Calculated properties

Within a mean-field microkinetic model on r2SCAN+rVV10//rev-vdW-DF2 (worse than guessing on published processes), thermal-mode ALD of Mo5Si3, step 1 MoCl4, step 2 SiH2I2, on the Si-terminated Mo5Si3(110) growth surface (doses: 10 Pa for 2 s then 100 Pa for 10 s, with 5 s purges) (remark: this model missed its lab check; some by-products' volatility is assumed; self-limited growth, off the film's composition; the outcome rests on a by-product's vapour pressure, which is very unsure) is found to have a net Mo loading per cycle at T = 400 °C of 4.1 atoms/nm² and a net Si loading per cycle at T = 400 °C of 8.2 atoms/nm².